Simulation summary

PBEsol on HSE06 geometries run on wurtzite AlN (space group P63mc), Be on Al's site next to Zn on Al's site, charge +1, spin 3/2, about Cs symmetry, nucleus: Zn with 4 N at 1.91 to 2.17 Å, part of the defect, 5.13 Å from the atom with the most spin (remark: a lower, rearranged state exists; a state with opposed spins is lower; the ground state is unsure; not a gapped ground state in this method; the isotropic part lacks core polarization) finished: isotropic ⁶⁷Zn hyperfine coupling a = -15.6 MHz, axial ⁶⁷Zn hyperfine coupling b (A∥ = a + 2b) = -1.08 MHz
PBEsol on HSE06 geometries run on β-Ga2O3 (space group C2/m), Fe on Ga's site next to Zn on Ga's site, charge +1, spin 3/2, on the Ga site with 4 O at a mean 1.84 Å and the Ga site with 6 O at a mean 2.00 Å, about C1 symmetry, nucleus: Zn with 4 O at 1.88 to 2.07 Å, part of the defect, 3.43 Å from the atom with the most spin (remark: the ground state is unsure; the isotropic part lacks core polarization) finished: isotropic ⁶⁷Zn hyperfine coupling a = -1.58 MHz, axial ⁶⁷Zn hyperfine coupling b (A∥ = a + 2b) = 0.98 MHz
DD-PBE0 on HSE06 geometries run on ZnO, aluminum-copper pair (Al_{Zn}–Cu_{Zn}), charge +1, spin 1/2, about Cs symmetry, nucleus: Zn with 4 O at 1.97 to 1.99 Å, 3.18 Å from the atom with the most spin, mean of 2 alike (remark: the isotropic part lacks core polarization) finished: isotropic ⁶⁷Zn hyperfine coupling a = -1.66 MHz, axial ⁶⁷Zn hyperfine coupling b (A∥ = a + 2b) = -0.20 MHz
r²SCAN on HSE06 geometries run on alpha-Al2O3 (space group R-3c), Si on Al's site next to Zn on Al's site, charge +1, spin 1/2, about C1 symmetry, nucleus: Zn with 6 O at 1.92 to 2.24 Å, part of the defect, 2.07 Å from the atom with the most spin (remark: the isotropic part lacks core polarization) finished: isotropic ⁶⁷Zn hyperfine coupling a = -52.7 MHz, axial ⁶⁷Zn hyperfine coupling b (A∥ = a + 2b) = -19.0 MHz